Computed values

crystal  theory  elastic energy of the magnetic layer and cap [J/m2]
strained Pt/Co1/Re1/Ag1 heterostructure (ε = −0.8%)  DFT (PBEsol)  0.844
copper coated in turn with Ni3, Co1, Rh1 and Zn1 (strain +2%)  DFT (PBEsol)  0.993
strained Pt/Co3/Pd1/Ag1 heterostructure (ε = −0.5%)  DFT (PBEsol)  2.40
Pt/Co3/Pd1/Ag1 at −2% strain  DFT (PBEsol)  2.10
strained Rh/Ni1/Co3/Ag1 heterostructure (ε = +0.5%)  DFT (PBEsol)  2.43
strained Ru/Co3/Ir1/Cu3 heterostructure (ε = −1.5%)  DFT (PBEsol)  1.72
strained Pt/Co2/Rh1/Au1 heterostructure (ε = −2.5%)  DFT (PBEsol)  1.50
Os/Co2/Re1/Ag1 at +0.5% strain  DFT (PBEsol)  1.58
strained Os/Co2/Re1/Ag2 heterostructure (ε = −0.8%)  DFT (PBEsol)  1.69
Os/Co2/Pt2 heterostructure  DFT (PBEsol)  1.42
Pt/Co3/Pd1/Ag1 stack  DFT (PBEsol)  2.51
Pt/Co3/Ag1 stack under −0.8% strain  DFT (PBEsol)  2.33